Calculated properties

Cs<sub>2</sub>F<sub>4</sub>Sr (I4/mmm, No. 139) by rev-vdW-DF2 (remark: doubtful) → hole effective mass (harmonic mean over directions) 4.717 m_e
Ba<sub>3</sub>S<sub>8</sub>Si<sub>2</sub>Sr (C2, No. 5) by HISS → V/N 27.5 Å³ per atom